formula	case	theory	remark	result
vacant O site with NH introduced, near the interface of amorphous Al2O3 on amorphous InGaZnO4	z = 6.4 Å into amorphous InGaZnO4, with z = 0 at interface 1	DFT-r2SCAN	one site in one model; the glass itself may hold the carrier; the passivant doesn't stay bonded at the defect; includes a wider rearrangement of the stack; the same calculation in HSE06 missed its lab check	ε(+4/0) − E_VBM, a-InGaZnO4 0.90 eV
gaseous MoMeF3	name: trifluoro(methyl)molybdenum	binary-encounter-Bethe (BEB) theory on Hartree-Fock orbitals with an ωB97M-V threshold	not checked against measurements; Hartree-Fock's electronic state may differ from DFT's	10 eV total electron ionisation (EI) cross-section 0.0718 Å²; 12 eV total electron ionisation (EI) cross-section 0.263 Å²; 15 eV total electron ionisation (EI) cross-section 0.702 Å²; 20 eV total electron ionisation (EI) cross-section 2.05 Å²; 30 eV total electron ionisation (EI) cross-section 5.09 Å²; 50 eV total electron ionisation (EI) cross-section 8.09 Å²
β-Si3N4(0001) substrate with reactive-site densities of 6.0 NH2/nm² and 6.0 NH/nm²	reaction N-H* + SiH2(NEt2)2 → N-SiH2(NEt2)* + HNEt2 (first ligand exchange), A = 1.50 nm² per surface cell	RPBE//r²SCAN+rVV10	not checked against measurements	reactant adsorption energy (negative if bound) 0.38 eV; overall reaction energy, from separated reactants to separated products 0.00 eV; reaction energy at the most stable site found, from separated reactants to separated products 0.02 eV; reaction energy from separated reactants to adsorbed products, before desorption 0.33 eV; E_des of the gaseous product -0.34 eV
gas-phase ion-pair formation e⁻ + Hf(NMe2)2(NEtMe) → Hf(NMe2)2⁻ + NEtMe⁺ (rearranged) + e⁻	-	PBE0-D3(BJ)//ωB97X-D3(BJ)	not checked against measurements	minimum energy thermochemically required for the reaction at 0 K 8.92 eV